1. bare W(110), reaction C6H13S* → C6H13* + S* at a full inhibitor layer of hexanethiol (bound by HexSH → C6H13S* + ½ H2; 6.1 per nm²), 1.48 nm² cell: r2SCAN+rVV10 (remark: the reference surface relaxed to a lower form) S–C separation at the saddle point for the bond that breaks 2.49 Å, lower bound on ν_imag of the transition state 133 cm-1, ZPE correction to the barrier -0.06 eV
2. clean Ru(0001), reaction CH3S* → CH3* + S* at a full inhibitor layer of methanethiol (bound by MeSH → CH3S* + ½ H2; 6.3 per nm²), 1.57 nm² of surface per supercell: r2SCAN+rVV10 S–C separation at the saddle point for the bond that breaks 2.19 Å, lower bound on ν_imag of the transition state 342 cm-1, ZPE correction to the barrier -0.06 eV